DFT results

- rhombohedral W4Pt (R-3m, rhombohedral): DFT-PBEsol B0 307 GPa
- monoclinic Y2HfN2 (C2/m, monoclinic): r2SCAN+D3(BJ) a-axis lattice constant 5.810 Å, cell length b 3.357 Å, unit-cell edge length c 8.645 Å, density 7.749 g cm⁻³, avg. NN distance rNN 2.331 Å, average nearest-neighbor distance around Y (CN = 3) 2.393 Å
- tetragonal Nb2RuCu (P4/mmm, tetragonal): DFT-HSE06 ΔHf -0.09 eV/atom
- tetragonal Rb2AuH5 (I4mm, tetragonal), +3.6% (001) biaxial strain: QSGW calculated direct band gap 4.451 eV
- rhombohedral H4GeNCl3 (R3, rhombohedral), at a pressure of 0.5 GPa: rVV10 (remark: doubtful: it relaxed to a cell whose proportions differ from the given one's by over 8%; without LO-TO splitting) maximum zone-center phonon frequency (no LO-TO splitting) 3274 cm⁻¹
- cubic IrRhZnGa (F-43m, cubic), +1.5% (110) biaxial strain: r2SCAN+SOC DOS near EF (about ±0.2 eV) 0.252 states/eV per atom, average Fermi velocity 8.701 10⁵ m/s, strain energy Es 6.967 meV per atom, average in-plane stress (σxx + σyy)/2 (tensile > 0) 5.308 GPa
- orthorhombic RhCu2Al3 (Cmmm, orthorhombic): MACE-MPA-0 (machine-learned potential) ΔHf -0.52 eV/atom
- tetragonal YRh2PtB (P4/mmm, tetragonal), at the lattice parameters of LaRh2PtB: DFT-PBEsol DOS near EF (about ±0.2 eV) 0.065 states/eV per atom
- rhombohedral ordered SnTe0.25Se0.25S1.5 (R3m, rhombohedral): DFT-PBEsol GH 23.04 GPa, Hill-averaged Young's modulus 57.64 GPa, highest Γ-point phonon frequency of the simulation cell 299.0 cm⁻¹, excess enthalpy over a mechanical mixture of R-3m Sn2SeS3 and R-3m Sn2TeS3 3.326 meV per atom, ν (Hill average) 0.251, polycrystalline longitudinal sound velocity 3.766 km/s
- In7AlAs8 (F-43m): SCAN (remark: doubtful: it includes the strain energy of another functional's geometry) ΔHf -0.36 eV/atom
- orthorhombic LaCo2Ga5 (Immm, orthorhombic): DFT-PBEsol ΔHf -0.49 eV/atom
- monoclinic BaCoIrCu (Cm, monoclinic): DFT-r2SCAN a-axis lattice constant 7.335 Å, cell length b 4.237 Å, unit-cell edge length c 6.125 Å, density 8.606 g cm⁻³, avg. NN distance rNN 2.621 Å, average nearest-neighbor distance around Ir (CN = 6) 2.485 Å
- orthorhombic ordered LaIn0.5Ga1.5Al2 (Amm2, orthorhombic), [001] axis strained uniaxially by -0.8%: DFT-r2SCAN cell volume per atom 21.3 Å^3/atom
- rhombohedral Ga2Al5As4Sb3 (R3m, rhombohedral): N12 cell volume per atom 25.0 Å^3/atom
- Sc6Sn2C (Fm-3m): DFT-r2SCAN DOS near EF (about ±0.2 eV) 1.039 states/eV per atom, GH 47.71 GPa, Hill-averaged Young's modulus 119.6 GPa, elastic stiffness constant C11 124.2 GPa, elastic stiffness constant C12 59.36 GPa, elastic stiffness constant C44 61.81 GPa
- orthorhombic ordered Ge1.5Si1.5C (Pmm2, orthorhombic), at a pressure of 3 GPa: DFT-PBEsol DOS near EF (about ±0.2 eV) 0.079 states/eV per atom